Simulation summary

Calculations on Cd_Ru in RuO2 (P4_2/mnm) (6.25% Cd) with DFT-PBEsol yield a N(E) within ~0.4 eV of EF of 0.658 states/eV per atom.

Calculations on the (100) WRh surface (Pmma) (6.6 Å film) with DFT-PBEsol yield a theoretical band gap of 0.00 eV. In the lab, bulk WRh (phase not stated) shows a band gap of 0 eV (a metal, no gap).

With r2SCAN+D3(BJ)-ATM, we obtain for the (10-10) TiCu2 surface (P6/mmm) (3.6 Å film) an electron work function of 4.82 eV.

Calculations on the (010) surface of Cd2Hg3STe4 (Cm) (6.8 Å film) with DFT-PBEsol yield an E_vac − E_CBM of 4.09 eV.

Calculations on the (100) Ti2IrGe2 surface (P4/mnc) (6.4 Å film) with DFT-r2SCAN yield an average nearest-neighbor distance ⟨dNN⟩ of 2.555 Å, a film thickness t from the outermost nuclear positions of 5.516 Å and a minimum interatomic distance of 2.525 Å.

With vdW-DF3-opt1, we obtain for the (100) MgHfBi surface (P4/nmm) (10.8 Å film) a theoretical band gap of 0.00 eV.

With r2SCAN+SOC, we obtain for the (110) TaRh5Ga4 surface (P4/mmm) (8.3 Å film) a N(E) within ~0.2 eV of EF of 0.488 states/eV per atom.

With DFT-r2SCAN, we obtain for neutral Ti_Ir in Ti2CrIr (P4/mmm) (32-atom cell) an average outward breathing displacement of the defect's nearest neighbours of 0.032 Å and a displacement d_max of the most displaced host atom of 0.092 Å.

Calculations on N substituting for O in Cs3TeO3F3 (R3) (1 in 9) with DFT-HSE06 yield an energy of substitution of 4.97 eV.

With r2SCAN+rVV10, we obtain for the (001) surface of MoCoGe (Pnma) (10.4 Å film) an electron work function of 4.52 eV.

With DFT-PBEsol, we obtain for neutral V_Mo (site 1 of 5) in WMo5N3 (P3m1) (36-atom cell) a N(E) within ~0.4 eV of EF of 0.589 states/eV per atom.

With PET-MAD-S 1.6 (machine-learned potential), we obtain for the (001) surface of Sn3Ge4 (C2/m) (12.8 Å film, hydrogen-capped) an E_surf with the bulk solid and H2 molecules as reference states of 0.582 J m-2.